Compound & Space group & Case & Theory & Remark & Result \\
\hline
trigonal Ti$_{2}$HfN$_{3}$ & P$\bar{3}$m1 & - & optB88-vdW & - & density of electronic states g(E) within roughly 0.2 eV on either side of the Fermi level 0.357 states/eV per atom \\
tetragonal RuTiSr$_{2}$O$_{6}$ & P4/mmm & +3.6% isotropic strain within the (100) plane & PBEsol & - & density of electronic states g(E) within roughly 0.2 eV on either side of the Fermi level 0.316 states/eV per atom; spin polarization near E$_{F}$ 6.21 %; maximum local spin moment 0.326 Bohr magnetons \\
L12 Au$_{3}$Li & - & - & PBEsol & doubtful & density of electronic states g(E) within roughly 0.2 eV on either side of the Fermi level 0.305 states/eV per atom; average electron speed at the Fermi level 7.324 10⁵ m/s \\
RuCu3 & P4/mmm & +1.5% shear strain between [110] and [001] & vdW-DF & - & density of electronic states g(E) within roughly 0.2 eV on either side of the Fermi level 0.869 states/eV per atom; average electron speed at the Fermi level 3.998 10⁵ m/s; elastic strain energy 0.669 meV per atom; shearing stress 1.087 GPa \\
monoclinic VTa$_{4}$C$_{5}$ & C2/m & at 9 GPa & PBE & - & density of electronic states g(E) within roughly 0.2 eV on either side of the Fermi level 0.359 states/eV per atom \\
CdGeSe2 & P4mm & on the lattice of CdSnSe2 & rVV10 & - & density of electronic states g(E) within roughly 0.2 eV on either side of the Fermi level 0.250 states/eV per atom; average electron speed at the Fermi level 4.114 10⁵ m/s \\
B1 YAs & - & - & PBE & - & density of electronic states g(E) within roughly 0.2 eV on either side of the Fermi level 0.110 states/eV per atom; G$_{VRH}$ 52.14 GPa; E$_{Hill}$ 127.4 GPa; C$_{11}$ 179.8 GPa; C$_{12}$ 24.62 GPa; C$_{44}$ 39.75 GPa \\
monoclinic W$_{2}$NbTa & P2/m & - & revPBE & - & density of electronic states g(E) within roughly 0.2 eV on either side of the Fermi level 0.686 states/eV per atom \\
Ni2Ge & P63/mmc & - & r2SCAN & - & density of electronic states g(E) within roughly 0.2 eV on either side of the Fermi level 0.573 states/eV per atom \\
Sn4SSe2Te & Pm & on the lattice of Ge4SSe2Te & LDA & - & density of electronic states g(E) within roughly 0.2 eV on either side of the Fermi level 0.083 states/eV per atom \\
trigonal PdPtSbBi & P3m1 & shear strain of +5.4% between the [11$\bar{2}$0] and [0001] directions & PW91 & - & density of electronic states g(E) within roughly 0.2 eV on either side of the Fermi level 0.551 states/eV per atom; average electron speed at the Fermi level 6.952 10⁵ m/s \\
monoclinic NbTa$_{2}$TiC$_{4}$ & P2/m & - & RPBE & - & density of electronic states g(E) within roughly 0.2 eV on either side of the Fermi level 0.344 states/eV per atom \\
orthorhombic ZnTi$_{3}$ & Pmm2 & +1.5% isotropic strain within the (001) plane & r2SCAN & - & density of electronic states g(E) within roughly 0.2 eV on either side of the Fermi level 0.899 states/eV per atom; average electron speed at the Fermi level 1.548 10⁵ m/s \\
trigonal In$_{3}$Ni$_{2}$ & P$\bar{3}$m1 & +1.5% (11$\bar{2}$0) biaxial strain, out-of-plane dimension fixed & optB86b-vdW & - & density of electronic states g(E) within roughly 0.2 eV on either side of the Fermi level 0.338 states/eV per atom \\
trigonal Ga$_{3}$SbBi$_{2}$ & P3m1 & - & PW91+SOC & doubtful & density of electronic states g(E) within roughly 0.2 eV on either side of the Fermi level 0.083 states/eV per atom \\
AgAuSn & I4/mmm & +3% uniaxial strain along [110] & RPBE & - & density of electronic states g(E) within roughly 0.2 eV on either side of the Fermi level 0.342 states/eV per atom \\
orthorhombic NbTaN$_{2}$ & Pmma & ε_[010] = +0.5%, uniaxial & PBE & - & density of electronic states g(E) within roughly 0.2 eV on either side of the Fermi level 0.186 states/eV per atom; elastic strain energy 0.357 meV per atom; uniaxial stress (tension positive) 2.579 GPa \\
hexagonal CuCo & P6$_{3}$/mmc & - & PBEsol & - & density of electronic states g(E) within roughly 0.2 eV on either side of the Fermi level 1.032 states/eV per atom; average electron speed at the Fermi level 3.167 10⁵ m/s; spin polarization near E$_{F}$ -66.42 %; maximum local spin moment 1.608 Bohr magnetons \\
L12 TiZn3 & Pm-3m & -1% uniaxial strain along [110] & WC & - & density of electronic states g(E) within roughly 0.2 eV on either side of the Fermi level 0.759 states/eV per atom; average electron speed at the Fermi level 3.543 10⁵ m/s \\
tetragonal Sn$_{2}$Ag$_{3}$Cu$_{3}$ & P4mm & - & r2SCAN & doubtful & density of electronic states g(E) within roughly 0.2 eV on either side of the Fermi level 0.311 states/eV per atom \\
NbP & Fm-3m & - & PBE & - & density of electronic states g(E) within roughly 0.2 eV on either side of the Fermi level 0.734 states/eV per atom \\
C40 NbSi$_{2}$ & P6$_{4}$22 & - & WC & - & density of electronic states g(E) within roughly 0.2 eV on either side of the Fermi level 0.378 states/eV per atom \\
HfZr2Nb2N5 & R3m & +1.6% biaxial strain in the (0001) plane & revTPSS & - & density of electronic states g(E) within roughly 0.2 eV on either side of the Fermi level 0.354 states/eV per atom \\
rhombohedral Zr$_{3}$Hf$_{2}$CN$_{4}$ & R$\bar{3}$m & -0.5% isotropic strain within the (0001) plane & PBEsol & - & density of electronic states g(E) within roughly 0.2 eV on either side of the Fermi level 0.316 states/eV per atom; elastic strain energy 0.937 meV per atom; mean in-plane normal stress in the tension-positive convention -2.384 GPa \\
Hf2SSe3 & P1 & on the lattice of Pt2SSe3 & rev-vdW-DF2 & - & density of electronic states g(E) within roughly 0.2 eV on either side of the Fermi level 0.124 states/eV per atom \\
tetragonal Ni$_{3}$Pd$_{3}$FeMn & P4mm & - & WC & - & density of electronic states g(E) within roughly 0.2 eV on either side of the Fermi level 0.704 states/eV per atom; spin polarization near E$_{F}$ -48.34 %; maximum local spin moment 3.496 Bohr magnetons \\
tetragonal Sn$_{2}$PtGd & P4/mmm & - & PBEsol & - & density of electronic states g(E) within roughly 0.2 eV on either side of the Fermi level 0.609 states/eV per atom; spin polarization near E$_{F}$ -17.68 %; maximum local spin moment 6.773 Bohr magnetons \\
orthorhombic SnCu$_{2}$Ni & Pmmn & using the AgCu$_{2}$Sn cell parameters & PBEsol & - & density of electronic states g(E) within roughly 0.2 eV on either side of the Fermi level 0.523 states/eV per atom \\
tetragonal NiPtAs & P4/nmm & - & LAK & - & density of electronic states g(E) within roughly 0.2 eV on either side of the Fermi level 0.738 states/eV per atom \\
monoclinic Ni$_{2}$CoCrB$_{4}$ & Pm & -0.75% isotropic strain within the (001) plane & r2SCAN & - & density of electronic states g(E) within roughly 0.2 eV on either side of the Fermi level 0.503 states/eV per atom \\
orthorhombic Al$_{2}$W$_{2}$BC & Amm2 & - & LAK & - & density of electronic states g(E) within roughly 0.2 eV on either side of the Fermi level 0.312 states/eV per atom \\
cubic SnAuScLi & F$\bar{4}$3m & - & BLYP & - & density of electronic states g(E) within roughly 0.2 eV on either side of the Fermi level 0.572 states/eV per atom; average electron speed at the Fermi level 3.889 10⁵ m/s \\